Calculations on Sc₂CF₂ (No. 166) with r²SCAN+rVV10 yield a shear modulus of elasticity of 41 GPa.
Calculations on LaCrMnGe₂ (No. 131) with DFT-PBE yield a V/N of 19 Å3/atom.